At the r2SCAN + spin-orbit coupling level, holes in orthorhombic CsCu₂Br₃ (space group Cmcm, #63) shows a Seebeck coefficient at 600 K (doping 1e+18 per cm³) of 697 μV/K, a Seebeck coefficient at 600 K (doping 1e+19 per cm³) of 499 μV/K, a Seebeck coefficient at 600 K (doping 1e+20 per cm³) of 303 μV/K and a Seebeck coefficient at 600 K (doping 1e+21 per cm³) of 117 μV/K.
According to HSE06 + spin-orbit coupling, electrons in monoclinic YGeF₇ (space group P2₁, #4) has a Seebeck coefficient at 600 K (doping 1e+18 per cm³) of -548 μV/K, a Seebeck coefficient at 600 K (doping 1e+19 per cm³) of -351 μV/K, a Seebeck coefficient at 600 K (doping 1e+20 per cm³) of -167 μV/K and a Seebeck coefficient at 600 K (doping 1e+21 per cm³) of -39 μV/K.
According to r2SCAN + spin-orbit coupling, electrons in monoclinic Bi₄V₂O₁₁ (space group Cm, #8) has a Seebeck coefficient at 600 K (doping 1e+18 per cm³) of -676 μV/K, a Seebeck coefficient at 600 K (doping 1e+19 per cm³) of -479 μV/K, a Seebeck coefficient at 600 K (doping 1e+20 per cm³) of -286 μV/K and a Seebeck coefficient at 600 K (doping 1e+21 per cm³) of -120 μV/K.
At the HSE06 + spin-orbit coupling level, holes in Sr2P2Se6 (space group P21/c) shows a Seebeck coefficient at 600 K (doping 1e+18 per cm³) of 717 μV/K, a Seebeck coefficient at 600 K (doping 1e+19 per cm³) of 519 μV/K, a Seebeck coefficient at 600 K (doping 1e+20 per cm³) of 322 μV/K and a Seebeck coefficient at 600 K (doping 1e+21 per cm³) of 134 μV/K.
According to HSE06 + spin-orbit coupling, holes in monoclinic RhSiTe (space group P2₁/c, #14) has a Seebeck coefficient at 600 K (doping 1e+18 per cm³) of 658 μV/K, a Seebeck coefficient at 600 K (doping 1e+19 per cm³) of 460 μV/K, a Seebeck coefficient at 600 K (doping 1e+20 per cm³) of 269 μV/K and a Seebeck coefficient at 600 K (doping 1e+21 per cm³) of 110 μV/K.
According to r2SCAN + spin-orbit coupling, holes in monoclinic Ag₂In₂TeS₃ (space group C2, #5) (remark: The undoped crystal's own electrons and holes change the coefficient by 10 μV/K or more up to 10¹⁹ per cm³ at 900 K, and the second set's often at heavier doping and lower temperature too. Those values hang on the gap, and on giving electrons and holes the same relaxation time. r2SCAN usually makes a gap too narrow. HSE06 gives these bands a gap of 1.29 eV) has a Seebeck coefficient at 600 K (doping 1e+18 per cm³) of 638 μV/K, a Seebeck coefficient at 600 K (doping 1e+19 per cm³) of 444 μV/K, a Seebeck coefficient at 600 K (doping 1e+20 per cm³) of 264 μV/K and a Seebeck coefficient at 600 K (doping 1e+21 per cm³) of 131 μV/K.
At the r2SCAN + spin-orbit coupling level, electrons in rhombohedral CuGaTe₂ (space group R3m, #160) (remark: The undoped crystal's own electrons and holes change the coefficient by 10 μV/K or more up to 10²⁰ per cm³ at 300 K, up to 10²⁰ at 600 K and up to 10²¹ at 900 K, and the second set's often at heavier doping and lower temperature too. Those values hang on the overlap, and on giving electrons and holes the same relaxation time. r2SCAN can close a real gap. HSE06 gives these bands no gap) shows a Seebeck coefficient at 600 K (doping 1e+18 per cm³) of -38 μV/K, a Seebeck coefficient at 600 K (doping 1e+19 per cm³) of -39 μV/K, a Seebeck coefficient at 600 K (doping 1e+20 per cm³) of -46 μV/K and a Seebeck coefficient at 600 K (doping 1e+21 per cm³) of -58 μV/K.
At the HSE06 + spin-orbit coupling level, holes in triclinic TlC₃H₂S (space group P-1, #2) shows a Seebeck coefficient at 600 K (doping 1e+18 per cm³) of 714 μV/K, a Seebeck coefficient at 600 K (doping 1e+19 per cm³) of 516 μV/K, a Seebeck coefficient at 600 K (doping 1e+20 per cm³) of 318 μV/K and a Seebeck coefficient at 600 K (doping 1e+21 per cm³) of 122 μV/K.